First-principles data

At the HSE06 ΔSCF on r²SCAN+rVV10 geometries level, an F atom (in ClF2; bonded to Cl, and to In of the surface) of reacted ClF3 (split into ClF2 (on In and O) and F (on Zn)) on bare amorphous InGaZnO4 (coverage 0.86 per nm²) (remark: its lab check passed, but had no case like this; one small patch, and a learned potential made the glass; other products may be lower; less sure, as electrons probably drifted into a level that the hole pulls down) shows a core-level F 1s binding energy (from the vacuum level of the adsorbate-free surface, calibrated to one measured line) of 690.91 eV.
At the r²SCAN+rVV10 level, single Ta atom on free-standing monolayer 1H-MoSe₂ with a V_MoSe6 vacancy complex (one Mo and its six Se neighbours missing) (adsorbed state, 74-atom supercell of the sheet) shows a highest filled level relative to the vacuum (on the atom's side) of -5.36 eV and a lowest empty level relative to the vacuum (on the atom's side) of -5.24 eV.
At the HSE06 ΔSCF on r²SCAN+rVV10 geometries level, a Cl atom (bonded to Nb; Cl-Nb 2.36 Å; one of 4 alike) of intact adsorbed NbCl5 on α-cristobalite SiO₂(101) surface with 4.9 single silanol groups per nm² (at a coverage of 0.61/nm²) (remark: its lab check passed, but had no case like this) shows a core-level Cl 2p3/2 binding energy (from the vacuum level of the adsorbate-free surface, calibrated to one measured line) of 204.71 eV.
At the DFT-r2SCAN level, a free-standing (111) nanofilm (thickness 1.86 nm) of cubic NiSi₂ (Fm3̄m) (18-atomic-layer slab, Si-terminated on both sides, unrelaxed spacing of 0.78 Å to the subsurface Ni layer, T = 300 K, transport along [101̄], projected onto atomic spheres) shows a share of the ballistic conductance (layer 7 from the top, Si) of 2.6 %, a share of the ballistic conductance (layer 8 from the top, Ni) of 10.8 % and a share of the ballistic conductance (layer 9 from the top, Si) of 3.0 %.